Simulation summary

Crystal, Symmetry, System, Method, Remark, Result
the gas-phase ion-pair formation e⁻ + Ir(thd) → Ir⁻ + thd⁺ (rearranged) + e⁻, -, "thd: 2,2,6,6-tetramethyl-3,5-heptanedionato", B2GP-PLYP-D3(BJ)//ωB97X-D3(BJ), not checked against measurements, thermochemical threshold E_th(0 K) 7.95 eV
Au on S's site in free-standing monolayer 1T-HfS2, -, -, dielectric-dependent range-separated hybrid r²SCAN, "a shallow level, mostly set by the cell's size; depends on the cell's size; such values missed their lab check", (+1/0) donor level above the valence band 2.40 eV; (+1/0) donor level below the conduction band 0.66 eV; absolute (+1/0) transition level (vacuum level = 0) -5.10 eV
"free-standing Hf0.5Zr0.5O2 slab (parent phase: polar orthorhombic Pca21, orientation: (111), cation layers: 5)", -, "polarization along c, alternating Hf and Zr planes, 1 F⁻ adsorbed on the positive surface and as many O replaced by F on the negative surface per 45 Å² cell", LDA on r²SCAN+rVV10 geometries, not checked against measurements, "specific surface energy (mean of both faces, relative to the crystal and free HF and H2O at 0 K) 1.0 J m⁻²; energy with respect to the bulk monoclinic (P21/c) phase and isolated HF and H2O molecules at 0 K 325.9 meV per cation; parent bulk phase energy with the monoclinic (P21/c) bulk set to zero 43.3 meV per cation; energy change relative to the clean slab per surface charge pair added, with HF uptake and H2O release (negative if favourable) -3.359 eV; electron potential energy in vacuum outside the positive polar surface minus that outside the negative one 0.42 eV"
amorphous In-Zn-O with In:Zn = 1:1, -, "In atom (with a share of the trapped electrons; neighbours O at 2.12, 2.15, 2.20 and 2.33 Å; nearest metal In at 2.95 Å; 5.94 Å from the defect) at interstitial H (charge -1; as a hydroxyl; nearest metals Zn at 2.2 Å, Zn at 2.4 Å, In at 2.6 Å, In at 2.6 Å and In at 2.7 Å)", LAK on r²SCAN geometries, "such values missed their lab check, which had only other elements; a learned potential made the glass; metals trap two of the electrons, and in HSE06 such forms are almost never as stable as charge +1; includes a lasting rearrangement of the glass", ¹¹⁵In NQCC (C_Q) -115 MHz; asymmetry parameter of the nuclear quadrupole interaction 0.43
gaseous TaPhF4⁻, -, "doublet, anion of: tetrafluoro(phenyl)tantalum", ωB97X-D3(BJ), -, zero-point energy 2.626 eV
"Si(100) 2×1 with each dimer OH-capped on one atom and H-capped on the other, the OH-capped atoms all on the same side of the row, and 2.5 Cl per nm² substituted for OH", -, "reaction OH(surface) + HCl(g) → Cl(surface) + H2O(g), surface area of 1.18 nm² per cell", r²SCAN+rVV10, this method missed its lab check on metals, ΔE_r averaged over coverage from 0 to this value -0.19 eV; mean reaction energy between 1.7 nm⁻² and this coverage -0.16 eV
"aqueous conversion of [Cu(C2H3O2)(OH)(H2O)3] (square pyramidal, doublet, ligand bound by 1 carboxyl O) to [Cu(C2H3O2)(OH)(H2O)2] (square planar, doublet, ligand bound by 1 carboxyl O)", -, "balanced by liquid water; ligand, in any protonation state: acetate", PBE0-D3(BJ)/SMD//B3LYP-D4 with no outer waters, not checked against measurements, standard Gibbs energy change at 25 °C -0.2 kJ mol⁻¹
gas-phase dissociative electron attachment e⁻ + SiMe2(OtBu) → SiMe2⁻ + OtBu, -, -, PBE0-D3(BJ)//ωB97X-D3(BJ), not checked against measurements, thermochemical threshold E_th(0 K) 3.27 eV
C2H2* dissociation to 2 CH* on Rh(111) pre-covered with 4.0 N atoms/nm², -, in-plane cell area 1.01 nm², r²SCAN+rVV10//rev-vdW-DF2, the same calculation in rev-vdW-DF2 missed its lab check on clean surfaces' barriers; the saddle has no imaginary mode on a rigid slab; DFT didn't follow the whole path; the slab's lower magnetic state isn't used; the clean surface's value is doubtful, "transition-state energy relative to that on the clean surface, both referenced to the gas phase 0.31 eV"
amorphous InGaZnO4 of low density (5.53 g/cm³), -, "Zn atom (bonded to 3 O; to 4 O without the defect; 2.58 Å from the defect) at an O vacancy holding two H (charge +2; as one H on metal and a hydroxyl; the missing O was bonded to 2 In and 1 Zn; nearest metals In at 2.1 Å, In at 2.1 Å, Zn at 2.6 Å, Zn at 3.6 Å and Zn at 3.6 Å)", HSE06 on r²SCAN geometries, such values missed their lab check; a learned potential made the glass, nuclear quadrupole coupling constant C_Q of ⁶⁷Zn 53.9 MHz
TiO2 (rutile), -, "coherent (111) epilayer on WO2 substrate, SG C2/c", HSE06 on r²SCAN+rVV10 geometries, not checked against measurements, calculated bandgap energy 3.6 eV
amorphous In-Ga oxide (In:Ga = 1:2), -, "In atom (bonded to 5 O; 3.35 Å from the defect) at an O vacancy holding one H (charge +1; as H on metal; the missing O was bonded to 4 In; nearest metals In at 2.1 Å, In at 2.2 Å, In at 2.3 Å, Ga at 3.3 Å and In at 3.6 Å)", DFT-r2SCAN, "such values missed their lab check, which had only other elements; a learned potential made the glass", ¹¹⁵In NQCC (C_Q) -180 MHz; asymmetry parameter of the nuclear quadrupole interaction 0.82
tantalum monocarbide, No. 225, "shear displacement of 1/2[1-10] across the (110) slip plane, 3% compressive strain normal to the plane, including the work done against the constant normal stress", RPBE on r²SCAN geometries, not checked against measurements, unstable stacking fault energy γ_usf with relaxation only normal to the slip plane 2366 mJ/m²
the Si-terminated fluorite NiSi2(111) / 4 atomic planes of hcp Ru(0001) / Si-terminated fluorite NiSi2(111) junction, -, "listed from the bottom up, matched at 7:13:7 surface cells, strained by up to 2.2%, each crystal's close-packed rows turned from the last one's by 5° then 5°, the two leads aligned", RPBE, the same calculation in r2SCAN missed its lab check; an idealized interface, Dupré work of adhesion W_A between Ru and the NiSi2 on top of it 2.97 J m⁻²
transition state for diffusion of N into the stepped Mo(321) surface, -, "nitrogen coverage 1.8 nm⁻², connecting the most favorable sites on the surface and at most 2.15 Å beneath it", rev-vdW-DF2, -, "N vibrational frequency (lower of two transverse modes, frozen lattice) 553 cm⁻¹; ν_⊥(N) (higher of two modes perpendicular to the path, fixed host) 665 cm⁻¹"
reactant complex of the gas-phase reaction MoOF4 + Si(OH)3(Si(OH)3) → MoO(Si(OH)3)F3 + SiF(OH)3, -, "singlet; second reactant: a molecular model of an oxygen vacancy, which is an Si-Si bond; surface modeled: silica", ωB97M-V//ωB97X-D3(BJ), not checked against measurements, "enthalpy minus the summed enthalpies of the isolated reactants, all at 298 K -83.4 kJ mol⁻¹"
aqueous cleavage of the Si-H bond of Si(SiH3)(NH2)(OH)-H (a cluster model of silicon with nitrogen) by HF2⁻, -, "with 3 extra explicit water molecules and 1 M etchant, via an associative route", PBE0-D3(BJ)/SMD//B3LYP-D4, this method missed its lab check, "relative Gibbs energy of the pre-reactive complex (25 °C, separated reactants as zero) 22.0 kJ mol⁻¹; activation free energy from the separated reactants to the first transition state (Si–F bond formation) at 25 °C 39.9 kJ mol⁻¹; Gibbs energy change from the separated reactants to the first intermediate (adduct) at 25 °C -20.3 kJ mol⁻¹; ΔG(separated reactants → TS2) for Si–O bond formation with transfer of H at 25 °C 56.4 kJ mol⁻¹; G(INT2, adduct) − G(separated reactants) at 25 °C 19.0 kJ mol⁻¹; Gibbs energy of the third transition state relative to the separated reactants (Si-H breaks and H transfer, 25 °C) 43.0 kJ/mol"
wurtzite GaN with In on 8.33% of the cation sites, -, "(0001) film at -3% biaxial strain, one quasi-random Ga44In4N48 cell", r²SCAN+rVV10, -, ECN of Ga 4.0; mean Ga bond length 1.920 Å; ECN of In 4.0; mean In bond length 2.085 Å; ECN of N 3.9; mean N bond length 1.928 Å
zinc(II) oxide, No. 186, "shear displacement of 1/3[1-100] across the (0001) slip plane, glide set, p = 2×10²⁰ cm⁻³", DFT-r2SCAN, -, Burgers vector magnitude of the slip 1.868 Å
polar orthorhombic HfO2 (space group Pca2_1) with 6.25% of the cations replaced by Gd and 3.12% of the anions replaced by F, -, "fully relaxed, single Hf30Gd2O62F2 SQS", DFT-HSE06, not checked against measurements, average ion-clamped dielectric constant ε_∞ 4.33
perovskite SrTiO3, -, "(001) film clamped to the lattice of SrRuO3, space group P1, pseudocubic axes a ≤ b, single domain at 0 K and fixed strain", DFT (LDA), "the same calculation in r2SCAN+rVV10 missed its lab check; a very soft mode makes the permittivity uncertain normal to the film; functionals disagree over twofold along one direction; functionals disagree on how polar it is; the cell is polar, so this may be a frozen ferroelectric's response; its symmetry isn't settled; omits the quantum motion that keeps real SrTiO3 non-polar", smallest eigenvalue of the static dielectric tensor 403; lower bound on the middle principal static permittivity 330; highest principal value of the static permittivity tensor 500
α-cristobalite SiO2(101) with 4.9 single silanols per nm², -, "etch step (*NH)(*O)2SiF + HF(g) + NH3(g) → (*NH)(*O)SiF2 + *OH + NH3(g) (HF breaking the Si-O back bond, with NH3 as the proton's relay; NH in place of one of the site's O neighbours), 1.63 nm² cell", HSE06-D3(BJ)//r²SCAN+rVV10 with a CCSD(T) cluster correction, "r2SCAN+rVV10 missed its lab check on barriers; a barrierless path may exist; a better way to the gas may need less; a lower adsorbed state, with the proton already passed, may exist; the saddle may be that of another motion", "overall energy barrier (largest increase from any state to a subsequent one, including desorption) 1.49 eV"
"α-Al2O3(0001), hydroxylated, 15.3 bridging OH groups/nm²", -, "reaction O-H* + Ti(OiPr)4 → O-Ti(OiPr)3* + iPrOH (first ligand exchange), A = 1.37 nm² per surface cell", transition-state theory on r²SCAN+rVV10, this method missed its lab check on barriers, common logarithm of the rate constant in s⁻¹ for the adsorbed reactant to cross the barrier at 100 °C 2.1; common logarithm of the rate constant in s⁻¹ for the adsorbed reactant to cross the barrier at 200 °C 4.3; common logarithm of the rate constant in s⁻¹ for the adsorbed reactant to cross the barrier at 300 °C 5.8; common logarithm of the rate constant in s⁻¹ for the adsorbed reactant to cross the barrier at 400 °C 6.8
a-In–Ga–Zn–O with cation ratio In:Ga:Zn = 4:2:3, -, "O atom (bonded to 3 In; 2.98 Å from the defect) at an O vacancy (charge 0; the missing O was bonded to 2 In and 1 Ga; nearest metals Ga at 1.6 Å, In at 1.8 Å, In at 1.9 Å, In at 3.1 Å and Ga at 3.3 Å)", DFT-r2SCAN, not checked against measurements; a learned potential made the glass; with the core hole its sign may differ, "initial-state O 1s core-level binding energy shift relative to the O average in the defect-free film -0.30 eV; O 1s BE shift (initial state only, same atom, defective minus pristine) 0.07 eV"
a-In–Ga–Zn–O with cation ratio In:Ga:Zn = 1:1:2, -, "Zn atom (bonded to 4 O; 3.11 Å from the defect) at interstitial H (charge -1; as a hydroxyl; nearest metals Ga at 2.5 Å, In at 2.7 Å, Ga at 2.8 Å, In at 3.0 Å and Zn at 3.1 Å)", DFT-r2SCAN, "such values missed their lab check; a learned potential made the glass; the structure isn't a minimum in HSE06; metals trap two of the electrons, and in HSE06 such forms are almost never as stable as charge +1; includes a lasting rearrangement of the glass", nuclear quadrupole coupling constant C_Q of ⁶⁷Zn -13.5 MHz; asymmetry parameter of the nuclear quadrupole interaction 0.88
the gas-phase reaction Ru(PhEt)(cod) → Ru(cod) + PhEt, -, "PhEt: ethylbenzene, cod: 1,5-cyclooctadiene", a collision-limit estimate on ωB97M-V//PBE0-D3(BJ), "not checked against measurements; unsure, as CCSD(T) disagrees", "maximum possible log10 k∞ at 200 °C, k∞ in s⁻¹ -8.1; maximum possible log10 k∞ at 300 °C, k∞ in s⁻¹ -3.1; maximum possible log10 k∞ at 400 °C, k∞ in s⁻¹ 0.3"
monoclinic zirconium dioxide, -, "(Vac(O) + N(O)) complex, in the energetically most favorable arrangement on its migration route", DFT-HSE06, a rival form or path lies close; not checked against measurements, "relaxation volume in charge state -1 with the Fermi level at the valence band maximum 1.0 Å^3; relaxation volume at charge -1, Fermi level at the bottom of the conduction band 1.5 Å^3"
an O vacancy in amorphous In-Ga-Zn oxide (In:Ga:Zn = 1:1:4), -, 156-atom sample no. 1, DFT-r2SCAN, a learned potential made the glass; not checked against measurements, "effective long-range hopping barrier with the deepest site as energy zero, charge +2 1.55 eV"
fluorine substituting for oxygen in amorphous indium gallium zinc oxide (In:Ga:Zn = 5:1:3), -, "in place of an O atom that was bonded to two Zn (1.91, 1.98 Å) and two In (2.16, 2.23 Å)", HISS, a learned potential made the glass; not checked against measurements; one site in one model, "energy change on filling the oxygen vacancy from ½F2 (charge 0 before and +1 after, Fermi level at the conduction band edge, negative if favourable) -4.63 eV; energy change on filling the oxygen vacancy from ½F2 (charge +2 before and +1 after, Fermi level at the conduction band edge, negative if favourable) -4.67 eV"
gas-phase dissociative electron attachment e⁻ + AlMe2Et → AlMe2⁻ + C2H5, -, -, PBE0-D3(BJ)//ωB97X-D3(BJ), not checked against measurements, thermochemical threshold E_th(0 K) 2.33 eV
gas-phase ion-pair formation e⁻ + GeMeCl → GeMe⁺ + Cl⁻ + e⁻, -, -, CCSD(T)//ωB97X-D3(BJ), not checked against measurements, thermochemical threshold E_th(0 K) 7.61 eV
rhodium aluminide, No. 221, "fluorine hopping between interstitial positions, P_F2 = 1 bar, hypothetical dilute solution with compound formation suppressed", PBEsol + harmonic transition-state theory on rescaled r²SCAN geometries and vibrations, not checked against measurements, log₁₀ of the permeability Φ (atoms m⁻¹ s⁻¹) at 100 °C -2.4; log₁₀ of the permeability Φ (atoms m⁻¹ s⁻¹) at 400 °C 6.8; log₁₀ of the permeability Φ (atoms m⁻¹ s⁻¹) at 800 °C 11.1